1. YAG (Y3Al5O12) (Ia-3d), temperature: 600: Boltzmann equation in r2SCAN r2SCAN direction-averaged lattice thermal conductivity κL at 600 K 5.1 W/mK, minimum over directions of the lattice thermal conductivity κl at 600 K from r2SCAN Boltzmann transport 5.09 W/mK, highest-to-lowest directional ratio of lattice thermal conductivity κl at 600 K obtained by solving the BTE with r2SCAN force constants 1.00, mean ratio of phonon line width to phonon frequency at 600 K (DFT-BTE, r2SCAN) 2.78 %, off-diagonal share of the lattice thermal conductivity at 600 K from r2SCAN Boltzmann transport 27.62 %
2. cubic double perovskite Sr2AlNbO6, temperature: 600: Boltzmann equation in r2SCAN r2SCAN direction-averaged lattice thermal conductivity κL at 600 K 4.5 W/mK, minimum over directions of the lattice thermal conductivity κl at 600 K from r2SCAN Boltzmann transport 4.51 W/mK, highest-to-lowest directional ratio of lattice thermal conductivity κl at 600 K obtained by solving the BTE with r2SCAN force constants 1.00, mean ratio of phonon line width to phonon frequency at 600 K (DFT-BTE, r2SCAN) 4.90 %, off-diagonal share of the lattice thermal conductivity at 600 K from r2SCAN Boltzmann transport 22.00 %
3. monoclinic SrAl2O4, temperature: 600: Boltzmann equation in r2SCAN r2SCAN direction-averaged lattice thermal conductivity κL at 600 K 1.86 W/mK, minimum over directions of the lattice thermal conductivity κl at 600 K from r2SCAN Boltzmann transport 1.71 W/mK, highest-to-lowest directional ratio of lattice thermal conductivity κl at 600 K obtained by solving the BTE with r2SCAN force constants 1.14, mean ratio of phonon line width to phonon frequency at 600 K (DFT-BTE, r2SCAN) 4.70 %, off-diagonal share of the lattice thermal conductivity at 600 K from r2SCAN Boltzmann transport 45.00 %
4. Ba2CaAl2O6 (R-3m, no. 166), temperature: 600: Boltzmann equation in r2SCAN r2SCAN direction-averaged lattice thermal conductivity κL at 600 K 1.23 W/mK, minimum over directions of the lattice thermal conductivity κl at 600 K from r2SCAN Boltzmann transport 1.10 W/mK, highest-to-lowest directional ratio of lattice thermal conductivity κl at 600 K obtained by solving the BTE with r2SCAN force constants 1.18, mean ratio of phonon line width to phonon frequency at 600 K (DFT-BTE, r2SCAN) 7.20 %, off-diagonal share of the lattice thermal conductivity at 600 K from r2SCAN Boltzmann transport 52.00 %